According to r2SCAN-D4/SMD//B3LYP-D4, the Si–N bond-breaking reaction between HF and Si(NH₂)₂(OH)-NH₂ (silicon nitride in the cluster approximation) under aqueous conditions (1 M etchant, 3 more waters treated explicitly, associative channel) (remark: this method missed its lab check; ωB97M-V's Si-N barriers are far below those from measured etch rates) has an activation free energy at 25 °C (largest rise from the reactants or any earlier minimum) of 24.4 kJ mol⁻¹ and a log10 of the Eyring rate constant per bond (s⁻¹) at 25 °C and 1 M etchant of 8.5.

At the LC-ωPBE-D3(BJ)/SMD//B3LYP-D4 level, the aqueous cleavage of the Si-Si bond of Si(OH)3-SiH3 (a cluster model of silicon) by HF2⁻ (no further explicit waters, etchant at 1 mol/L, associative path) (remark: this method missed its lab check; B3LYP-D4 and ωB97M-V disagree, so the saddle may be misplaced; with so few waters the separated reactants lie too high, so the etchant seems too reactive) shows an activation free energy at 25 °C (largest rise from the reactants or any earlier minimum) of 63.3 kJ mol⁻¹ and a log10 of the Eyring rate constant per bond (s⁻¹) at 25 °C and 1 M etchant of 1.7.